Simulation summary

[r²SCAN] Y-Pt-Al compound YPt2Al in Pnma: Y 4d electron count per atom (filled states) = 2.0, occupied Y 4d band center relative to the Fermi level = -2.90 eV, Pt 5d electron count per atom (filled states) = 9.0, occupied Pt 5d band center relative to the Fermi level = -3.49 eV, Al 3p electron count per atom (filled states) = 2.3, occupied Al 3p band center relative to the Fermi level = -3.59 eV
[r2SCAN+U] NaCoPuCl6 (sodium cobalt plutonium chloride) in P-31c: Co 3d electron count per atom (filled states) = 7.2, normalized first moment of the occupied Co 3d projected density of states about the VBM = -3.97 eV, Pu 6d electron count per atom (filled states) = 1.7, Pu 5f electron count per atom (filled states) = 5.2, normalized first moment of the occupied Pu 5f projected density of states about the VBM = -0.55 eV, Cl 3p electron count per atom (filled states) = 5.5
[r2SCAN+U] Sr2CoGaO5 in Cmc21: O 2p electron count per atom (filled states) = 5.1, normalized first moment of the occupied O 2p projected density of states about the VBM = -2.06 eV
[r2SCAN+rVV10] KAg2AmTe4 (potassium silver americium telluride) in I4mm: K 3p electron count per atom (filled states) = 6.0, occupied K 3p band center relative to the Fermi level = -14.39 eV, Ag 4d electron count per atom (filled states) = 9.9, occupied Ag 4d band center relative to the Fermi level = -4.50 eV, Am 6d electron count per atom (filled states) = 2.0, Am 5f electron count per atom (filled states) = 6.7